Computed values

rev-vdW-DF2 predicts that Ge8SSe7 (Cm) has a lattice parameter a of 8.803 Å, a length of lattice vector b of 7.724 Å, a lattice parameter c of 10.96 Å, a crystal density of 5.194 g cm⁻³, an average distance from each atom to its closest neighbor of 2.556 Å and a lattice parameter β (conventional cell) of 90.15 degrees.